First-principles data

GGA-PBEsol run on zinc-blende indium(III) phosphide, +2.4% shear strain between [110] and [001] finished: energy difference ΔE with respect to the unstrained lattice = 1.971 meV atom⁻¹, shearing stress (τ) = 1.037 GPa
MACE-MPA-0 (machine-learned potential) run on anti-ReO3 cuprous nitride, +1.6% biaxial strain in the (110) plane finished: energy difference ΔE with respect to the unstrained lattice = 3.184 meV atom⁻¹, mean in-plane stress σ∥ (positive = tensile) = 2.296 GPa
r²SCAN+D3(BJ)-ATM run on TiAu4 (space group I4/m), +2.4% biaxial strain in the (110) plane, other dimensions held finished: energy difference ΔE with respect to the unstrained lattice = 20.45 meV atom⁻¹, mean in-plane stress σ∥ (positive = tensile) = 7.561 GPa
optPBE-vdW run on Rb2BiSbO4 (space group C2), +3% uniaxial strain along [100] finished: energy difference ΔE with respect to the unstrained lattice = 1.851 meV atom⁻¹, σ (uniaxial, tension positive) = 0.980 GPa
r²SCAN run on MgHg3SeTe3 (space group R3m), +1.6% biaxial strain in the (0001) plane, other dimensions held finished: energy difference ΔE with respect to the unstrained lattice = 4.982 meV atom⁻¹, mean in-plane stress σ∥ (positive = tensile) = 1.433 GPa
PET-OMat-S (machine-learned potential) run on Ti4ZnCoN2 (space group Amm2), -2.4% biaxial strain in the (010) plane finished: energy difference ΔE with respect to the unstrained lattice = 17.14 meV atom⁻¹, mean in-plane stress σ∥ (positive = tensile) = -9.605 GPa
GGA-PBEsol run on marcasite-type ruthenium dinitride, +3% uniaxial strain along [001] finished: energy difference ΔE with respect to the unstrained lattice = 9.272 meV atom⁻¹, σ (uniaxial, tension positive) = 11.04 GPa
GGA-PBEsol run on Mg5ZnO6 (space group P4/mmm), +2% biaxial strain in the (001) plane finished: energy difference ΔE with respect to the unstrained lattice = 6.603 meV atom⁻¹, mean in-plane stress σ∥ (positive = tensile) = 5.615 GPa
MACE-MPA-0 (machine-learned potential) run on Ga2S2Te (space group I41md), +1.5% biaxial strain in the (110) plane finished: energy difference ΔE with respect to the unstrained lattice = 1.914 meV atom⁻¹, mean in-plane stress σ∥ (positive = tensile) = 0.732 GPa
GGA-PBEsol run on LaPbO2Br (space group I4mm), -1% biaxial strain in the (001) plane finished: energy difference ΔE with respect to the unstrained lattice = 1.708 meV atom⁻¹, mean in-plane stress σ∥ (positive = tensile) = -1.291 GPa
PET-MAD-S 1.6+D3(BJ) (machine-learned potential) run on Hf2SnSe6 (space group P-3m1), +0.5% biaxial strain in the (0001) plane finished: energy difference ΔE with respect to the unstrained lattice = 0.531 meV atom⁻¹, mean in-plane stress σ∥ (positive = tensile) = 0.657 GPa
r²SCAN run on 15R-zinc(II) sulfide, +1.6% biaxial strain in the (0001) plane, other dimensions held finished: energy difference ΔE with respect to the unstrained lattice = 5.654 meV atom⁻¹, mean in-plane stress σ∥ (positive = tensile) = 2.794 GPa
GGA-PBEsol run on 33R-SiC (space group R3m), -1% biaxial strain in the (11-20) plane finished: energy difference ΔE with respect to the unstrained lattice = 3.574 meV atom⁻¹, mean in-plane stress σ∥ (positive = tensile) = -5.603 GPa
r²SCAN-L run on CdInAsS (space group R3m), -1.5% uniaxial strain along [0001] finished: energy difference ΔE with respect to the unstrained lattice = 2.082 meV atom⁻¹, σ (uniaxial, tension positive) = -1.166 GPa
MACE-MPA-0+D3(BJ) (machine-learned potential) run on CN (space group Pnnm), -1% uniaxial strain along [010] finished: energy difference ΔE with respect to the unstrained lattice = 0.689 meV atom⁻¹, σ (uniaxial, tension positive) = -3.643 GPa
MS-PBEl run on platinum monosulfide (space group P42/mmc), -4.5% biaxial strain in the (100) plane, other dimensions held finished: energy difference ΔE with respect to the unstrained lattice = 106.4 meV atom⁻¹, mean in-plane stress σ∥ (positive = tensile) = -22.68 GPa